First-principles data

Within HISS, the (100) surface of SrAuZn3 (space group I4mm) (4.3 Å film) is found to have a work function Φ of 3.1 eV.
The (110) surface of RuSn (space group Pm-3m) (13.6 Å film) was studied in HSE06 (remark: doubtful: the k-mesh, or the interpolation on it, may be too coarse), where its work function Φ equals 4.8 eV.
A (110) slab of NbRu2Al (space group P4/mmm, #123) (6.5 Å thick film) was studied in PBEsol, where its work function Φ equals 4.7 eV.
A (110) slab of Sr3YZn4 (space group P4/mmm, #123) (5.3 Å thick film) was studied in r2SCAN, where its work function Φ equals 2.8 eV.